Calculated properties

cubic Mg3GaN in Pm-3m, cubic by PET-OMAD-S (machine-learned potential) -> bulk modulus B 73 GPa